[DFT-PBEsol] InGaPSb (P-4m2), Si substituting for Sb (next to 4 Ga), 1 in 8 (remark: doubtful): total spin moment per cell = 0.082 μ_B, largest single-site spin moment (m_max) = 0.007 μ_B
[DFT (LDA)] CuZn3InS5 (P1, #1), Cl atom occupying a S lattice site (Cl_S) (site 2 of 10), Cl doping level: 5% (remark: doubtful: the moment doesn't fit the electron count, so bands are partly filled on this k-mesh): total spin moment per cell = 0.750 μ_B, largest single-site spin moment (m_max) = 0.369 μ_B
[HISS] Al3P2As (P-4m2, #115), Pb atom occupying an Al lattice site (Pb_Al) (site 4 of 4), 1 out of 24 (remark: doubtful): total spin moment per cell = 0.500 μ_B, largest single-site spin moment (m_max) = 0.065 μ_B
[DFT-HSE06] Al3NP2 (P-4m2, #115), Si atom occupying a P lattice site (Si_P) (site 3 of 3), 1 out of 16 (remark: doubtful): total spin moment per cell = 1 μ_B
[DFT-r2SCAN] wurtzite-stannite Li2CdGeS4, neutral Cd vacancy defect (Vac_Cd), cell size N_atoms = 32: total spin moment per cell = 2 μ_B, largest single-site spin moment (m_max) = 0.456 μ_B
[LAK] cubic MgO2, B atom occupying an O lattice site (B_O), B doping level: 6.25%: total spin moment per cell = 1 μ_B, largest single-site spin moment (m_max) = 0.120 μ_B
[DFT (LDA)] In2Al2P3As (Cmm2), neutral As vacancy, 32-atom cell (remark: doubtful): total spin moment per cell = 0.450 μ_B, largest single-site spin moment (m_max) = 0.112 μ_B
[r²SCAN+rVV10] Li2MgCoF6 (R3, #146), Na atom occupying a Li lattice site (Na_Li) (6-fold site), 1 out of 8: total spin moment per cell = 12 μ_B, largest single-site spin moment (m_max) = 2.692 μ_B
[DFT-r2SCAN] L12 FePt3 (Pm-3m, #221), Sc atom occupying a Pt lattice site (Sc_Pt), 1 out of 24 (remark: not the ground state; doubtful): total spin moment per cell = 36.68 μ_B
[DFT-r2SCAN] cubic La2O3 (Ia-3), Nb substituting for La (site 1 of 2), 1 in 16 (remark: doubtful: the moment doesn't fit the electron count, so bands are partly filled on this k-mesh): total spin moment per cell = 1.035 μ_B, largest single-site spin moment (m_max) = 0.537 μ_B
[DFT-HSE06] rock-salt CdS, Sc atom occupying a Cd lattice site (Sc_Cd), 1 out of 16 (remark: doubtful): total spin moment per cell = 0.000 μ_B, largest single-site spin moment (m_max) = 0.000 μ_B
[r²SCAN+D3(BJ)-ATM] AgCN4H4 (P-1, #2), Pt atom occupying an Ag lattice site (Pt_Ag), 1 out of 4: total spin moment per cell = 1 μ_B, largest single-site spin moment (m_max) = 0.419 μ_B